DFT results

Ti2RuSi in I4/mcm by r2SCAN => atomic volume 15.2 Å^3/atom
Mn₃Ni₂O₈ in #12 by r2SCAN => atomic volume 9.8 Å^3/atom
Si₃Ta₄ in #69 by r2SCAN => formation enthalpy -0.42 eV per atom
LaMoSr in #57 by r2SCAN => formation enthalpy 0.07 eV per atom